DFT results

With PET-OMat-S (machine-learned potential), we obtain for ordered ZnSe₀.₁₂₅Te₀.₈₇₅ in P3m1 a formation energy from the elements of -0.49 eV per atom. Calculations on B3 BeSe ((110) biaxial strain, ε = +1.6%) with hybrid DFT (HSE06) yield a calculated direct gap Eg,dir of 5.037 eV. In the lab, unstrained BeSe (zincblende, F-43m) shows a smallest direct gap of 5.5 eV (direct gap at zone centre). With DFT-PBEsol, we obtain for Sr5CaAg4In2 in C2/m a formation energy from the elements of -0.31 eV per atom. With DFT (r2SCAN), we obtain for Ga₂S₂Se in Cc a formation energy from the elements of -0.79 eV per atom.